A C atom (bonded to H and 2 C, and to O of the surface) of intact adsorbed aniline on p(2×2)-O/Ir(111) (0.25 ML, fcc hollow) (coverage 0.98 per nm²) was studied in r²SCAN on r²SCAN+rVV10 geometries (remark: a bond of the surface opens), where its atoms-in-molecules (AIM) charge on C in the ground state equals 0.66 e, its C Bader charge (core-hole state, incl. hole charge) equals -0.52 e and its number of electrons gained by the adsorbate on core-hole formation from Bader analysis, which overestimates the charge transfer equals 1.15.
Within PBE0-D3(BJ)//ωB97X-D3(BJ), electron-impact ion-pair formation from gas-phase BFI giving BI⁺ and F⁻ (remark: not checked against measurements) is found to have a thermodynamic energy threshold E_thr at 0 K of 11.64 eV.